Calculated properties

Q: What does HISS give for an O vacancy near the SiO2/Si0.5Ge0.5(001) interface, with Si0.5Ge0.5 strained to Si (0.9 Å into the Si0.5Ge0.5 from interface 1, total charge 0, reaction: Si-Si + HCl → Si-Cl + H-Si) (remark: one path at one site in one model; not checked against measurements)?
A: The barrier for the forward reaction is 0.74 eV, the Ea,rev is 2.14 eV and the energy change of the reaction (products minus reactants) is -1.40 eV.